[r2SCAN-L] Cr₈InGa in #83, 1 + 1 superlattice (remark: not the ground state; doubtful): density of states within about 0.4 eV of the Fermi level = 0.750 states/eV per atom
[r2SCAN+rVV10] TaMoVCrC₂ in #6, 2 + 2 superlattice: density of states within about 0.4 eV of the Fermi level = 0.610 states/eV per atom
[HSE06 hybrid DFT] Nb₂IrPtSi₂ in #14, 2 + 2 superlattice: density of states within about 0.4 eV of the Fermi level = 0.317 states/eV per atom
[DFT (PBEsol)] HfIr in #123: density of states within about 0.4 eV of the Fermi level = 0.712 states/eV per atom
[OFR2] NbS₂ in #186: density of states within about 0.4 eV of the Fermi level = 0.535 states/eV per atom
[HSE06 hybrid DFT] LaCoGa₂Bi in #123: density of states within about 0.4 eV of the Fermi level = 0.469 states/eV per atom, shear modulus (Hill average) = 28.33 GPa, Young's modulus (Hill average) = 75.26 GPa, elastic constant C11 = 151.7 GPa, elastic constant C12 = 50.01 GPa, elastic constant C13 = 33.60 GPa
[HSE12] Mg₂Pt₂AlGa in #187, 1 + 1 superlattice: density of states within about 0.4 eV of the Fermi level = 0.236 states/eV per atom
[DFT (PBEsol)] AlB2-type CaSi₂: density of states within about 0.4 eV of the Fermi level = 0.484 states/eV per atom, elastic constant C11 = 81.97 GPa, elastic constant C12 = 98.58 GPa, elastic constant C13 = 30.64 GPa, elastic constant C33 = 81.60 GPa, elastic constant C44 = 44.46 GPa
[HISS] Ba₂Au₂GaSn in #14, 2 + 2 superlattice: density of states within about 0.4 eV of the Fermi level = 0.484 states/eV per atom
[r2SCAN meta-GGA] Zr₂WAu in #123: density of states within about 0.4 eV of the Fermi level = 0.762 states/eV per atom
[GAM] NbGa in #141: density of states within about 0.4 eV of the Fermi level = 0.351 states/eV per atom
[r2SCAN meta-GGA] BaMgCoGa2 in P4/mmm: density of states within about 0.4 eV of the Fermi level = 0.498 states/eV per atom, shear modulus (Hill average) = 44.03 GPa, Young's modulus (Hill average) = 107.0 GPa, elastic constant C11 = 164.8 GPa, elastic constant C12 = 16.34 GPa, elastic constant C13 = 14.01 GPa
[HSE06 hybrid DFT] Ru₂NiPt₈Au in #25, 1 + 1 superlattice: density of states within about 0.4 eV of the Fermi level = 0.565 states/eV per atom, spin polarisation near the Fermi level = -15.95 %, largest spin moment on one atom = 2.271 μB
[DFT (PBEsol)] RhCu₃ in #139: density of states within about 0.4 eV of the Fermi level = 0.831 states/eV per atom
[LDA+SOC] MnCrB₄ in #191, 2 + 2 superlattice: density of states within about 0.4 eV of the Fermi level = 0.621 states/eV per atom, largest spin moment on one atom = 1.652 μB, largest orbital moment on one atom, in size = 0.014 μB
[DFT (PBEsol)] CaCoAuGe₂ in #119: density of states within about 0.4 eV of the Fermi level = 0.590 states/eV per atom, spin polarisation near the Fermi level = -20.09 %, shear modulus (Hill average) = 41.26 GPa, Young's modulus (Hill average) = 108.1 GPa, elastic constant C11 = 143.2 GPa, elastic constant C12 = 50.28 GPa